1. TaNbCo3Ag (space group No. 160): HSE06 calculated band gap 0.00 eV
2. ordered HgSe0.4Te0.6 (space group No. 160): r²SCAN lowest optical-branch frequency at the BZ center (negative for an imaginary mode) 15.35 1/cm
3. ordered Cs0.5Rb0.5TlHgS2 (space group No. 3): PET-OMAD-S (machine-learned potential) arithmetic mean of the Voigt and Reuss shear moduli 4.80 GPa, Young's modulus (Voigt–Reuss–Hill average) 12.53 GPa, ω_max(Γ) of the simulation cell 355.8 1/cm, Poisson's ratio ν_H in the Hill approximation 0.305, longitudinal sound velocity v_l (polycrystalline) 1.730 km/s, transverse sound velocity v_t of the polycrystalline aggregate 0.917 km/s
4. fluorite-type PtAl2 (space group Fm-3m), -1.2% uniaxial strain along [111]: rVV10+SOC (remark: without LO-TO splitting) top zone-centre optical mode 277 1/cm
5. Lu3GaN (space group Pm-3m): PBEsol compression modulus 108 GPa
6. YSeF (space group No. 187): HSE06+D3(BJ) ω_max(Γ) of the simulation cell 382.6 1/cm
7. Pd2PtSn4 (space group No. 12): LDA DOS within ~0.4 eV of E_F 0.369 states/eV per atom
8. CuSiO3 (space group No. 51), +0.5% biaxial strain in the (001) plane: RS-DDH (remark: not the ground state) total magnetic moment per atom 0.20 μB per atom
9. Na2LiRhH6 (space group No. 225): r²SCAN atomic volume 9.3 Å³/atom
10. AlS (space group R-3m): rev-vdW-DF2 (remark: without LO-TO splitting) top zone-centre optical mode 490 1/cm
11. LaY5Al4 (space group P4/mmm): PET-OMat-S (machine-learned potential) compression modulus 49 GPa
12. BaSn2S3 (space group No. 139): r²SCAN hole effective mass (harmonic mean over directions) 0.139 mₑ, median energy of optical excitations 2.853 eV
13. ordered ZnSiPSb0.5As0.5 (space group No. 1): PBEsol+D3(BJ) conduction-band effective mass 0.20 mₑ
14. Li2TeO3 (space group No. 150): TASK conduction-band effective mass 1.56 mₑ
15. lithium niobate-type MgTiO3: PBEsol static dielectric constant κ 23.4 [experiment: MgTiO3 (R-3): static permittivity = 17 (ceramic, at 5 GHz)]
16. La2Ru2GeSi (space group P4mm), at 8 GPa: HSE06 DOS within ~0.2 eV of E_F 0.635 states/eV per atom